We ran mBEEF on AlW2HfN4 (#156) and found that its volume is 11.9 Å³ per atom.

We ran PET-OMAD-S (machine-learned potential) on Sc3Na2RbS6 (#8) and found that its volume is 21.5 Å³ per atom.

We ran DFT (PBEsol) on RuLaSi3 (#42) and found that its volume is 17.7 Å³ per atom.

When SnAu4Pd (#2) is calculated with SevenNet-l3i5 (machine-learned potential), the volume is 18.5 Å³ per atom.